Computed values

- MoPtNi2 [I4/mmm]: TM formation energy -0.12 eV per atom
- Pb2SnSe2Te [P-3m1], +1.5% biaxial strain in the (10-10) plane: SevenNet-0 (machine-learned potential) volume 31.4 Å³ per atom
- tetragonal AlInCuLiSe4 [I-4]: PBEsol+D3 calculated band gap 1.10 eV
- orthorhombic GaKH2 [Cmcm]: r2SCAN formation energy -0.30 eV per atom
- tetragonal TaZrBa2O6 [P4/mmm]: HSE06 (remark: doubtful: it includes the strain energy of another functional's geometry) formation energy -3.16 eV per atom
- trigonal AlGaBP3 [P3m1], under 16 GPa: r2SCAN lattice constant a 3.478 Å, lattice constant c 8.830 Å, density 3.598 g/cm³, mean distance to the nearest neighbour 2.093 Å, shortest distance from P to its first shell of neighbours 1.921 Å, longest distance from P to its first shell of neighbours 2.250 Å
- CaSn2 [P-3m1], +4.5% uniaxial strain along [11-20], other dimensions held: LAK (remark: doubtful) energy relative to the unstrained cell 10.20 meV/atom
- HfTiO [P3m1]: MACE-MPA-0 (machine-learned potential) formation energy -1.81 eV per atom